Computed values

Compound; Symmetry; Functional; V/N [Å3/atom]
PtPdLa4N4; Cmmm, No. 65; DFT (PBEsol); 17.3